We ran MACE-MPA-0 (machine-learned potential) on CaAl2C2 in P-3m1, No. 164 (-1.2% biaxial strain parallel to (0001)) and found that its volume per atom is 12.8 Å³ per atom. When Pd3Pt5Ag in Imm2, No. 44 is calculated with EAM (force field), the bulk modulus is 256 GPa. When NaAg3HfS4 in P-43m, No. 215 is calculated with DFT (r2SCAN), the orientationally averaged electronic relative permittivity ε_r,∞ is 4.634, the directionally averaged long-wavelength refractive index is 2.153 and the birefringence (n_e − n_o) is 0.000. When InSbSTe2 in C2/m, No. 12 is calculated with r2SCAN+D4, the conduction-band effective mass is 0.26 m_e. We ran rVV10 on AgAlCOCl4 in P-1, No. 2 and found that its formation energy is -1.20 eV/atom. We ran DFT (r2SCAN) on Cs2MoO2S2 in C2/c, No. 15 and found that its volume per atom is 29.1 Å³ per atom. We ran hybrid DFT (HSE06) on MgHgI2 in P6_3/mmc, No. 194 and found that its calculated smallest direct gap is 3.618 eV. We ran AM05 on WC-type ZrSe in P-6m2 and found that its volume per atom is 19.4 Å³ per atom. When Pd3PtAl8 in Pm-3m, No. 221 is calculated with PET-OMAD-S (machine-learned potential), the formation energy is -0.66 eV/atom. We ran DFT (r2SCAN) on La2ZnHfO6 in R-3 (remark: doubtful) and found that its harmonic average of the effective mass of holes over crystal directions is 0.981 m_e. When NiB4 in R-3m, No. 166 (+2% biaxial strain parallel to (0001), zero out-of-plane strain) is calculated with DFT (r2SCAN), the mean nearest-neighbour distance is 1.762 angstrom, the minimum first-shell coordination distance d_min of B is 1.688 angstrom and the longest B bond length in the first coordination shell is 2.109 angstrom. We ran GFN1-xTB (tight binding) on Al6P5As in P-4m2 and found that its volume per atom is 21.5 Å³ per atom. We ran MACE-MPA-0 (machine-learned potential) on RbGaO2 in I-42d, No. 122 and found that its volume per atom is 17.0 Å³ per atom. When Li2SrSiO4 in I-42m, No. 121 is calculated with AFQMC, the crystal binding energy relative to isolated atoms is 5.525 eV/atom. We ran DFT (r2SCAN) on Na2LaScSeS3 in Pm, No. 6 and found that its static dielectric constant κ is 17.1. We ran rVV10 on Nb3SeO8 in C2/m, No. 12 (remark: without LO-TO splitting) and found that its highest-frequency Γ mode without LO–TO splitting is 637 1/cm. When CaCuO2 in P4/mmm, No. 123 (+3% biaxial strain parallel to (100)) is calculated with DFT-PBEsol, the volume per atom is 12.0 Å³ per atom. We ran DD-r2SCANH on Ba2Bi2O2Se3 in C2/m, No. 12 and found that its calculated bandgap energy is 2.19 eV. We ran hybrid DFT (HSE06) on CaNiF6 in R-3 (+1.5% uniaxial strain along [1-100]) and found that its calculated bandgap energy is 4.33 eV. When ScZrIn in P63/mmc is calculated with hybrid DFT (HSE06), the minimum optical phonon frequency ω_min at the Γ point (imaginary modes negative) is -111.2 1/cm. When GeSiC in Cm, No. 8 is calculated with rev-vdW-DF2 (remark: doubtful: it includes the strain energy of another functional's geometry), the formation energy is 0.38 eV/atom. When Hf4AlPC2 in P-6m2, No. 187 (at the lattice parameters of Hf4InPC2) is calculated with PET-MAD-S 1.6 (machine-learned potential), the minimum optical phonon frequency ω_min at the Γ point (imaginary modes negative) is 65.86 1/cm. When Au3Zn2Al in Cmmm (at 7.5 GPa) is calculated with hybrid DFT (HSE06), the calculated bandgap energy is 0.00 eV. We ran DFT (r2SCAN) on TiS2 in C2/m, No. 12 and found that its average distance from the Ti site to its 6 nearest neighbors is 2.421 angstrom.